Si3C2Ge [Imm2], P atom occupying a C lattice site, 10% P / r2SCAN / a-axis lattice constant: 3.366 Å / b: 10.20 Å / c: 4.800 Å / mean dopant-site bond length (CN = 4): 2.252 Å / lattice volume change on a per-atom basis: 4.630 %